Calculated properties

Ni3S2, (10-11) film, about 8 Å thick; PBE; work function 4.63 eV
NiCoIrSi6 (space group Imm2); PBEsol; mean density of states in a window of roughly ±0.4 eV centred on EF 0.255 states/eV per atom; mixing energy relative to NiCo2Si6 and NiIr2Si6 in the Immm structure 6.107 meV atom⁻¹